compound  space group  theory  result
NpOCl  R-3m  r2SCAN+rVV10  Np 6d orbital occupancy per atom 1.3; occupied Np 6d band center relative to the valence band maximum -5.23 eV; Np 5f orbital occupancy per atom 4.2; occupied Np 5f band center relative to the valence band maximum -0.35 eV; O 2p orbital occupancy per atom 4.7; occupied O 2p band center relative to the valence band maximum -4.93 eV
AgFe3(CO3)4  R32  r2SCAN+U  Bader volume averaged over Ag sites 17.4 Å3; Bader volume averaged over Fe sites 8.9 Å3; Bader volume averaged over C sites 2.9 Å3; Bader volume averaged over O sites 12.7 Å3